{"compound": "the reaction CHCCHC* + O* → CCHCC* + OH* on Ir(211)", "method": "RPBE//rev-vdW-DF2", "E_act vs. separately adsorbed reactants [eV]": 1.68}
{"compound": "dissociation of adsorbed Al(CH₃)₃F into adsorbed Al(CH₃)₂F and CH₃ on the Al-terminated Al₃Ta(110) surface", "method": "optB88-vdW//rev-vdW-DF2", "remark": "this method puts whole depositions too far uphill", "energy of reaction with all species adsorbed separately [eV]": -0.38}
{"compound": "gas-phase reaction SbH2Et → SbH + C2H6", "method": "transition-state theory on ωB97M-V//PBE0-D3(BJ)", "remark": "not checked against measurements; the products need a change of spin", "base-10 logarithm of the high-pressure limiting rate constant (in s⁻¹) at 200 °C": -6.5, "base-10 logarithm of the high-pressure limiting rate constant (in s⁻¹) at 300 °C": -3.0, "base-10 logarithm of the high-pressure limiting rate constant (in s⁻¹) at 400 °C": -0.5}
{"compound": "reaction SiH2N(C(CH3)(NCH(CH3)2))(CH(CH3)2)* → iPr-amd* + SiH2* on Ni/Si-terminated NiSi(010) (axes b < a < c)", "system": "iPr-amd: N,N'-diisopropylacetamidinate", "method": "rev-vdW-DF2", "remark": "this method missed its lab check", "E_TS − E_IS, with the adsorbed reactant as initial state [eV]": 0.76}
{"compound": "the gas-phase dissociative electron attachment e⁻ + RhCp(NCMe) → Rh(NCMe) + Cp⁻", "system": "NCMe: acetonitrile", "method": "ωB97M-V//ωB97X-D3(BJ)", "remark": "not checked against measurements", "thermodynamic threshold (T = 0 K) [eV]": 1.23}
{"compound": "reduced-density amorphous InGaZnO₄ (ρ = 4.75 g cm⁻³)", "system": "O atom (bonded to 2 In and 1 Ga; 3.40 Å from the defect) at an O vacancy (charge 0; the missing O was bonded to 3 In; nearest metals In at 1.7 Å, In at 1.9 Å, In at 2.0 Å, Zn at 3.1 Å and Zn at 3.4 Å)", "method": "LAK on r2SCAN geometries", "remark": "such values missed their lab check; a learned potential made the glass", "nuclear quadrupole coupling constant C_Q of ¹⁷O [MHz]": 3.02}
{"compound": "amorphous multicomponent oxide with In, Ga and Zn cations in a mole ratio of 2:1:2", "system": "metal atom (of those within 4 Å) whose 1s level changes most at interstitial H (charge +1)", "method": "LAK ΔSCF on r2SCAN geometries", "remark": "not checked against measurements; a learned potential made the glass; without the cell's charged background, about 0.2 eV higher per unit of positive charge; some sites aren't minima in HSE06; some sites include a lasting rearrangement of the glass", "mean Zn 2p core-level binding-energy shift over 7 Zn sites (relative to the Zn mean in the defect-free film) [eV]": -0.01, "min. ΔBE(Zn 2p) (7 Zn sites, vs. mean Zn BE of the defect-free film) [eV]": -0.46, "Zn 2p core-level shift (CLS) from the mean Zn 2p BE of the defect-free film, maximum across the 7 sites that are Zn [eV]": 0.22}
{"compound": "an isolated pair of neutral Kr and Sr atoms", "system": "lowest electronic state found, relative to the separate atoms", "method": "scalar-relativistic MP2", "remark": "not checked against measurements", "E_int at R = 1.5 Å [eV]": 36.36, "E_int at R = 1.6 Å [eV]": 26.30, "E_int at R = 1.8 Å [eV]": 13.83, "E_int at R = 2 Å [eV]": 7.248, "E_int at R = 2.2 Å [eV]": 3.800, "E_int at R = 2.4 Å [eV]": 2.025}
{"compound": "low quartz (silica)", "system": "substitutional selenium impurity at the oxygen site, spin magnetic moments of 2 and 1 μB in charge states +2 and +1, respectively, metastable in charge state +2", "method": "r2SCAN", "remark": "the carrier changes its orbital on the way; one vibration describes it poorly; such barriers missed their lab check, and real ones can be far lower", "hole capture barrier E_b (classical, CCD, initial charge state q = +1) [eV]": 1.14}
{"compound": "amorphous Si3N4 with 4.3 NH2 and 4.3 NH per nm², carrying the product of N-H* + MoCl5 → N-MoCl4* + HCl", "system": "reaction MoCl4* + H2 → MoHCl3* + HCl, 1.16 nm² cell, gas at 10 Pa", "method": "transition-state theory on rev-vdW-DF2//r2SCAN+rVV10", "remark": "not checked against measurements; its edge-sharing tetrahedra may be unusually reactive; one patch of a glass that a learned potential made; the adsorbed by-product has given its proton to another atom; the precursor's own reaction is doubtful; the slab has a lower form", "log10 of the net turnover frequency in s⁻¹ at 150 °C, neglecting competing reactions": -9.6, "log10 of the net turnover frequency in s⁻¹ at 250 °C, neglecting competing reactions": -7.4, "log10 of the net turnover frequency in s⁻¹ at 350 °C, neglecting competing reactions": -5.9, "log10 of the net turnover frequency in s⁻¹ at 450 °C, neglecting competing reactions": -4.8}
{"compound": "organosilicate glass (SiCOH) with one methyl group to each Si (modelled as Si22C22O33H66)", "system": "reaction Si-O + H2O → Si-OH + H-O of one molecule with one Si-O bond, at one 1.65 Å bond picked for a low transition state and for a low product, with the attacked Si bonded to 3 O and 1 C, and the leaving O to 2 Si at an angle of 128° to the bond, before the molecule comes", "method": "r2SCAN+rVV10", "remark": "the glass is a bond-switching model", "partial charge of the attacked silicon from Bader analysis [e]": 3.14, "leaving O Bader charge [e]": -1.64}
{"compound": "3C-SiC", "space_group": "F-43m", "system": "Cd on Si's site, with the pure elements as reservoirs", "method": "rev-vdW-DF2 with HSE06 band edges", "remark": "not converged with the cell's size; not checked against measurements", "defect formation energy at mid-gap [eV]": 6.16, "stable charge state q at midgap E_F [e]": 0.00}
{"compound": "Cu(111) with a terrace H coverage of 1.1 nm⁻²", "system": "etch step *Cu + *H → CuH(g) (the Cu is an adatom, and takes H from the terrace), 0.88 nm² supercell", "method": "r2SCAN+rVV10", "remark": "not checked against measurements; a higher saddle may lie on the way", "activation barrier [eV]": 0.23, "effective barrier including desorption, defined as the largest rise from any state to a later state [eV]": 2.85}
{"compound": "reaction CpH* → (Cp)* + H* on Ni-terminated δ-Ni2Si(100) (axes b < a < c)", "method": "optB88-vdW//rev-vdW-DF2", "remark": "not checked against measurements", "energy of reaction with all species adsorbed separately [eV]": 0.43}
{"compound": "WCl₅ on Si(100)-(2×1) with each dimer atom capped by a single F", "system": "coverage 0.85 × 10¹⁴ cm⁻², molecular state", "method": "r2SCAN+rVV10", "surface preparation energy (distortion to the adsorption geometry) [eV]": 0.22, "deformation energy of the adsorbate [eV]": 0.29, "adsorbate-surface interaction energy relative to the deformed fragments [eV]": -1.19, "ΔE_c,nl on adsorption (nonlocal dispersion term) [eV]": -0.54, "ΔZPVE upon adsorption [eV]": 0.02, "highest harmonic wavenumber of the adsorbate [cm-1]": 443}
{"compound": "SiGe (space group F-43m) doped with Sb to 1.5×10²¹ cm⁻³ (6.25% substitution of Si)", "system": "atomically ordered alloy, neutral dopants on a regular lattice, r2SCAN cell of the dopant-free crystal, SOC off", "method": "TASK on r2SCAN geometries", "remark": "not checked against measurements", "n/N_D": 1}